According to HSE06, Sn_In-H complex near the a-HfO₂/a-In₂O₃ interface (distance from interface 1 into the amorphous In₂O₃: 0.3 Å) (remark: one site in one model; one charge is only metastable; the glass itself may hold the carrier; its depth differs with its charge; this method missed its lab check) has a trap energy ET − EV for the +2/0 transition, with respect to the a-In₂O₃ valence band of 2.98 eV.